crystal; symmetry; system; functional; remark; result
CeIrIn5; #123; Ga-for-In substitution (GaIn) (12-fold site), sublattice concentration 1/20; HSE12; -; "DOS near E_F (about ±0.4 eV) 0.270 states/eV per atom; degree of spin polarisation around E_F -4.39 %; highest spin moment of any atom 0.979 Bohr magnetons"
La3Al2Ge4; #12; -; PBEsol; -; DOS near E_F (about ±0.4 eV) 0.487 states/eV per atom
Ba3CrN3; #176; C-for-N substitution (CN), sublattice concentration 1/12; WC; -; "DOS near E_F (about ±0.4 eV) 0.203 states/eV per atom; net spin magnetisation per cell 0.001 Bohr magnetons; highest spin moment of any atom 0.000 Bohr magnetons"
Mn2RuZnN; #123; -; HSE06; -; "DOS near E_F (about ±0.4 eV) 0.308 states/eV per atom; degree of spin polarisation around E_F -18.31 %; highest spin moment of any atom 3.553 Bohr magnetons"
Ba3Sr2Sb3; P63/mcm; -; HSE06; -; DOS near E_F (about ±0.4 eV) 0.319 states/eV per atom
Ti13Ni2; #2; Mo-for-Ti substitution (MoTi) (next to 3 Ni and 11 Ti), 7.69% Mo-doped; revTPSS; -; DOS near E_F (about ±0.4 eV) 1.282 states/eV per atom
ordered Mg0.6Zn0.4; #12; -; HSE06; -; DOS near E_F (about ±0.4 eV) 0.265 states/eV per atom
RhPdNi2Ge2; #99; neutral Ge vacancy (VGe) (next to 4 Ni, 1 Pd and 4 Rh), supercell size: 24 atoms; HISS; -; DOS near E_F (about ±0.4 eV) 0.411 states/eV per atom
Hf2Fe3Pt; P63/mmc; Ni substituting for Fe, 1 in 18; r2SCAN; doubtful; "DOS near E_F (about ±0.4 eV) 0.841 states/eV per atom; degree of spin polarisation around E_F -10.07 %; net spin magnetisation per cell 13.12 Bohr magnetons; highest spin moment of any atom 2.574 Bohr magnetons"
Ba3Pt7Ga2; #12; -; SOGGA; -; DOS near E_F (about ±0.4 eV) 0.395 states/eV per atom
Co13Ni3; #38; neutral antisite Co on the Ni sublattice (CoNi) (next to 9 Co and 3 Ni), supercell size: 32 atoms; PBEsol; -; "DOS near E_F (about ±0.4 eV) 0.955 states/eV per atom; degree of spin polarisation around E_F -53.70 %; net spin magnetisation per cell 46.58 Bohr magnetons; highest spin moment of any atom 1.667 Bohr magnetons"
Pt2CuZn; #123; -; LDA; -; DOS near E_F (about ±0.4 eV) 0.565 states/eV per atom
Co4NiSi10; #139; -; PBEsol; -; "DOS near E_F (about ±0.4 eV) 0.296 states/eV per atom; isotropic shear modulus μ (Hill approximation) 81.13 GPa; Hill-averaged Young's modulus 213.2 GPa; second-order elastic constant C11 314.8 GPa; second-order elastic constant C12 103.1 GPa; second-order elastic constant C13 155.2 GPa"
SrZn2GeSi; #107; -; HSE06; -; DOS near E_F (about ±0.4 eV) 0.158 states/eV per atom
ordered Sn0.75Si0.75Ge0.5C; #8; -; PBEsol; -; DOS near E_F (about ±0.4 eV) 0.185 states/eV per atom
ordered Zr0.25Ti0.75Fe; #123; -; r²SCAN-L; doubtful; DOS near E_F (about ±0.4 eV) 0.523 states/eV per atom